B replacing C in trigonal Yb₂CN₂O₂ (P3̄m1, No. 164) (substitution level 1/4) was studied in r2SCAN+SOC (remark: doubtful: it includes the strain energy of another functional's geometry), where its ΔE_sub equals 0.6 eV. Ag replacing In (site 1 of 4) in tetragonal CaY₂In₉ (P4/mmm, No. 123) (substitution level 1/18) was studied in r2SCAN+SOC, where its ΔE_sub equals 0.2 eV. Within PET-MAD-S 1.6+D3(BJ) (machine-learned potential), Ge replacing Sb in monoclinic Bi₃SbS₂Te₄ (Pm, No. 6) (substitution level 1/4) is found to have a ΔE_sub of 0.2 eV. Re replacing Lu in M-type LuTaO₄ (substitution level 1/4) was studied in PBEsol, where its ΔE_sub equals 9.7 eV. Within HSE06, As replacing Te (site 2 of 6) in a sheet of Bi₅SbS₃Te₆ (substitution level 1/12) (remark: doubtful: it includes the strain energy of another functional's geometry) is found to have a ΔE_sub of 1.3 eV. Within r2SCAN, Li replacing Mg (13-fold site) in tetragonal Mg₃Sc₄Cu (P4/mmm, No. 123) (substitution level 1/12) is found to have a ΔE_sub of 0.6 eV. Mg replacing Al (next to 8 Al and 4 Rh) in hexagonal Rh₂Al₅ (P6₃/mmc, No. 194) (substitution level 1/20) was studied in PET-MAD-S 1.6 (machine-learned potential), where its ΔE_sub equals 0.4 eV. Within PET-OMAD-S (machine-learned potential), Ge replacing Si in hexagonal ZrCo₃Si₂ (P6/mmm, No. 191) (substitution level 1/12) is found to have a ΔE_sub of 1.0 eV. Within LDA, V substituting for Co in Co2FeAl (Fm-3m) (1 in 16) (remark: doubtful: it includes the strain energy of another functional's geometry) is found to have a ΔE_sub of 0.6 eV. Within PBEsol, Zr substituting for Ca in CaRh2Ge2 (I4/mmm) (1 in 5) is found to have a ΔE_sub of 0.9 eV. Ga replacing Sn (site 6 of 7) in orthorhombic Sn₇Ge₂Si₅ (Imm2, No. 44) (substitution level 1/14) was studied in LDA (remark: doubtful: it includes the strain energy of another functional's geometry), where its ΔE_sub equals -0.2 eV. Within HSE06, Ba replacing La in orthorhombic LaRu₂AlO₆ (Pmn2₁, No. 31) (substitution level 1/4) is found to have a ΔE_sub of 3.3 eV. Within PET-OMat-S (machine-learned potential), Pd replacing Cu in chalcopyrite CuBS₂ (substitution level 1/8) is found to have a ΔE_sub of 0.8 eV. Within PBEsol, Co replacing Rh (site 1 of 3) in monoclinic Sc₂Ir₃Rh₃B₄ (P2/m, No. 10) (substitution level 1/6) is found to have a ΔE_sub of 0.3 eV. Within PBEsol, Ru replacing Al (site 2 of 3) in hexagonal MoAl₅ (P6₃22, No. 182) (substitution level 1/40) is found to have a ΔE_sub of 0.3 eV. Pb replacing Sn in hexagonal WSnS₂Se₂ (P6̄m2, No. 187) (substitution level 1/4) was studied in MACE-MPA-0 (machine-learned potential) (remark: doubtful: it includes the strain energy of another functional's geometry), where its ΔE_sub equals 1.1 eV.